formula	symmetry	case	functional	electronic DOS in a window of about ±0.2 eV centered on the Fermi energy [states/eV per atom]
Ru5Ta2V	Pbam	(100) facet, 10.7 Å thick film	hybrid DFT (HSE06)	0.430
NbNi2	I4/mmm	(001) facet, 15.6 Å thick film	HSEsol	0.370